Within r2SCAN meta-GGA, SnTa₃S₈ (#186) is found to have a total DOS at the Fermi energy calculated with SOC of 0.35 per eV per atom.
Within r2SCAN meta-GGA, YTaRh₂ (#123) is found to have a total DOS at the Fermi energy calculated with SOC of 0.80 per eV per atom and a SOC-corrected cohesive energy of 6.16 eV atom⁻¹.
Within r2SCAN meta-GGA, CaAg5Sn2 (Immm) is found to have a total DOS at the Fermi energy calculated with SOC of 0.37 per eV per atom.
Zr2Ta3Ga4 (P21/c) was studied in r2SCAN meta-GGA, where its total DOS at the Fermi energy calculated with SOC equals 0.50 per eV per atom.
Ti₂MnPt₂CuGa₂ (#115) was studied in r2SCAN meta-GGA, where its total DOS at the Fermi energy calculated with SOC equals 0.47 per eV per atom.
Within r2SCAN meta-GGA, Sr₂Pd₄AgSb₃ (#115) is found to have a total DOS at the Fermi energy calculated with SOC of 0.45 per eV per atom.
Within r2SCAN meta-GGA, BaRhSn (#12) is found to have a total DOS at the Fermi energy calculated with SOC of 0.42 per eV per atom.
Ca2PdAuAs2 (P-6m2) was studied in r2SCAN meta-GGA, where its total DOS at the Fermi energy calculated with SOC equals 0.22 per eV per atom.
Ni12SiSb3 (P4/mmm) was studied in r2SCAN meta-GGA, where its total DOS at the Fermi energy calculated with SOC equals 0.77 per eV per atom.
Sc3Ir2Zn3 (P-62m) was studied in r2SCAN meta-GGA, where its total DOS at the Fermi energy calculated with SOC equals 0.75 per eV per atom and its SOC-corrected cohesive energy equals 4.26 eV atom⁻¹.
Within r2SCAN meta-GGA, Pu₃V₂N₆ (#139) is found to have a total DOS at the Fermi energy calculated with SOC of 0.43 per eV per atom.
CrSnSeF₂ (#123) was studied in r2SCAN meta-GGA, where its total DOS at the Fermi energy calculated with SOC equals 0.19 per eV per atom.
Within r2SCAN meta-GGA, Sr₂Pt₄Al₃Si (#115) is found to have a total DOS at the Fermi energy calculated with SOC of 0.49 per eV per atom.
Pd4AuGa (Cmmm) was studied in r2SCAN meta-GGA, where its total DOS at the Fermi energy calculated with SOC equals 0.37 per eV per atom.
CuCr₂PuO₈ (#65) was studied in r2SCAN+U, where its total DOS at the Fermi energy calculated with SOC equals 0.37 per eV per atom.
Within r2SCAN meta-GGA, Mg₂Ir₂Sn (#15) is found to have a total DOS at the Fermi energy calculated with SOC of 0.18 per eV per atom.